First-principles data

Al2In2NSb3 in P3m1, No. 156 by LAK (remark: doubtful: it includes the strain energy of another functional's geometry) -> heat of formation 0.0 eV per atom
ordered Zn0.25Cd0.75O in Pmmm, No. 47 by r2SCAN meta-GGA -> heat of formation -1.3 eV per atom
ZnMgS2 in P4/mmm by HSE06 hybrid DFT -> heat of formation -1.1 eV per atom
Ir2CaSiP in I4mm, No. 107 by PET-OMat-S (machine-learned potential) -> heat of formation -0.9 eV per atom
Sc2AsPS8 in P1, No. 1 by r2SCAN+D3(BJ)-ATM -> heat of formation -1.1 eV per atom
BiBaAsO6 in P312, No. 149 by r2SCAN meta-GGA -> heat of formation -1.7 eV per atom
ZnBaGeSi2 in I-4m2, No. 119 by DFT (PBEsol) -> heat of formation -0.3 eV per atom
NiTaB4 in Cmmm, No. 65 by DFT (PBEsol) -> heat of formation -0.3 eV per atom
Au3Y2Ca in P4/mmm, No. 123 by SCAN+rVV10 -> heat of formation -1.1 eV per atom
Al4Ti2Sc in I4/mmm, No. 139 by r2SCAN+rVV10 -> heat of formation -0.4 eV per atom
Pd2VCd in P4/mmm, No. 123 by DFT (PBEsol) -> heat of formation -0.3 eV per atom
Si4CGe3 in Amm2 by HSE06 hybrid DFT -> heat of formation 0.3 eV per atom
In2Rh in P4/mmm, No. 123 by DFT (PBEsol) -> heat of formation -0.3 eV per atom
SnPb3CGe3 in P3m1 by SCAN (remark: doubtful: it includes the strain energy of another functional's geometry) -> heat of formation 0.6 eV per atom
Al3Ga4P4As3 in R3m, No. 160 by HSE06 hybrid DFT (remark: doubtful: it includes the strain energy of another functional's geometry) -> heat of formation -0.6 eV per atom
ZnSc3O in Pm-3m, No. 221 by DFT (PBEsol) -> heat of formation -1.5 eV per atom
HfMnBr6 in R-3, No. 148 by WC (remark: doubtful: it includes the strain energy of another functional's geometry) -> heat of formation -1.4 eV per atom
W2Cr7V3 in Immm, No. 71 by SevenNet-0 (machine-learned potential) -> heat of formation -0.2 eV per atom
Zn2BeSTe2 in P6_3mc, No. 186 by HSE06 hybrid DFT -> heat of formation -0.7 eV per atom
V2TiSiC4 in Pmm2, No. 25 by DFT (PBEsol) -> heat of formation 0.1 eV per atom
ZnPbRb2F6 in Fm-3m, No. 225 by DFT-LDA -> heat of formation -2.7 eV per atom
Zr4Si3Ge5 in Cm by vdW-DF-cx (remark: doubtful: it includes the strain energy of another functional's geometry) -> heat of formation -0.7 eV per atom
FeIrSrB2 in I-4m2, No. 119 by r2SCAN meta-GGA -> heat of formation -0.4 eV per atom
WZrS4 in P-6m2, No. 187 by BEEF-vdW -> heat of formation -1.0 eV per atom
Ir3Ru in I4/mmm, No. 139 by HSE06 hybrid DFT (remark: doubtful: it includes the strain energy of another functional's geometry) -> heat of formation 0.0 eV per atom
Ga2AsBi in I-42d by DFT-LDA -> heat of formation -0.1 eV per atom
Ga2InSb3 in P6_3mc, No. 186 by r2SCAN meta-GGA -> heat of formation -0.2 eV per atom
BaNaMg2In2 in P-3m1 by vdW-DF-cx -> heat of formation -0.2 eV per atom
Au2Hf in I4/mmm, No. 139 by PET-OMat-S (machine-learned potential) -> heat of formation -0.6 eV per atom
Li2PbS3 in Imm2 by DFT (PBEsol) -> heat of formation -0.7 eV per atom
SrLiP in P6_3/mmc, No. 194 by HSE06 hybrid DFT -> heat of formation -1.1 eV per atom
V2NbSi in Ama2, No. 40 by AM05 (remark: doubtful: it includes the strain energy of another functional's geometry) -> heat of formation -0.5 eV per atom